We ran HSE06 on Ge at a substitutional site next to Zn at a substitutional site in diamond cubic Si (charge -1, spin 1/2, about Cs symmetry, nucleus: Si with 4 Si at 2.35 to 2.36 Å, 5.95 Å from the atom with the most spin, mean of 2 alike) (remark: sensitive to the k-mesh; the isotropic part lacks core polarization) and found that its Si-29 contact hyperfine constant is -13.0 MHz and its anisotropic part b of the silicon-29 hyperfine interaction (where A∥ = a + 2b) is -3.97 MHz.